{"formula": "Al2CoCu6Ru3", "sg": "Cm", "case": "+4.5% strain along [010], no Poisson relaxation", "xc": "HSE06 hybrid DFT", "average DOS within approximately ±0.4 eV of the Fermi level [states/eV per atom]": 0.351, "spin polarization around the Fermi energy [%]": -20.16, "highest spin magnetic moment among all atomic sites [Bohr magnetons]": 2.260}